First-principles data

DFT-HSE06 predicts that Fe on Ga's site near the interface of Si3N4 on the polar faces of GaN (3.2 Å into the GaN from interface 1, the Ga face, (0001), of GaN against Si3N4) (remark: one site in one model; shallow levels aren't counted) has a most stable defect charge state with the Fermi energy at the valence-band maximum of GaN of 0.00 e and a stable charge state for the Fermi level at the GaN conduction band minimum of -1 e.